First-principles data

Compound, Case, Method, Remark, Result
missing nitrogen atom with 2 added hydrogen atoms near the Si(001)/Si₃N₄ interface, 0.3 Å into the a-Si₃N₄ from interface 1, r²SCAN, one site in one model; a nearby site is lower; a lower state of another sort isn't counted; not checked against measurements, "E_bind(2 H) referenced to free atoms, positive for binding, q = +1 for both initial and final states 8.40 eV"
an O vacancy with added 2 H near the interface of amorphous ZrO2 on amorphous Al2O3, 0.1 Å into the amorphous Al2O3 from interface 1, HISS, one site in one model; includes a wider rearrangement of the stack; a lower structure may be missing; not checked against measurements, "E_bind(2 H) referenced to free atoms, positive for binding, q = +2 for both initial and final states 4.52 eV"